DFT results

At the DFT-PBEsol level, CuAu-ordered In$_{0.5}$Ga$_{0.5}$Sb (P$\bar{4}$m2, tetragonal) (remark: doubtful: it includes the strain energy of another functional's geometry) shows an energy of mixing ΔE$_{mix}$ (reference states: InSb and GaSb, both in space group F$\bar{4}$3m) of 15.24 meV/atom.